Q: What does r²SCAN give for La6Au2Al (Immm)?
A: The resistivity times mean free path along worst axis is 32.6 ×10⁻¹⁶ Ω m².